Calculated properties

r²SCAN run on amorphous InGaZnO4 of low density (4.75 g/cm³), Ga atom (with a share of the trapped electrons; neighbours O at 1.84, 1.89 and 1.92 Å; nearest metal In at 2.62 Å; 3.68 Å from the defect) at interstitial H (charge -1; as a hydroxyl; nearest metals Ga at 2.4 Å, Zn at 2.5 Å, In at 2.5 Å, Zn at 3.0 Å and In at 3.0 Å) (remark: a learned potential made the glass; it may ionize in a larger cell; metals trap two of the electrons, and in HSE06 such forms are almost never as stable as charge +1) finished: s-electron gain inside the atomic sphere vs. the same atom with no defect = 0.11